Simulation summary

crystal; system; functional; remark; result
three-coordinated Si bonded to one Ge, one O and one Si near the interface of HfO2/SiO2 on Si0.75Ge0.25(001) biaxially strained to Si; 0.6 Å into the Si0.75Ge0.25 from interface 1, the upper (001) face of Si0.75Ge0.25 against SiO2, total charge 0, reaction: Si-H → H in one of that atom's back bonds; r2SCAN; "one path at one site in one model; the end is hardly a minimum; the same calculation in HSE06 missed its lab check"; "reverse barrier 0.02 eV; ΔE_rxn 2.12 eV"
InGaZnO4:Y (R3m, 25% substitution on the Zn site, [Y] = 3.1×10²¹ cm⁻³); non-SOC calculation, crystal with distinct Ga and Zn layers, ordered array of charge-neutral dopants, undoped lattice constants from r2SCAN; HSE06 on r²SCAN geometries; not checked against measurements; "energy shift of the bottom of the conduction band on doping, with the cores of the host atoms lined up -0.270 eV; spectral weight retained by the conduction band edge 93 %; Y contribution to the conduction band minimum 3.0 %"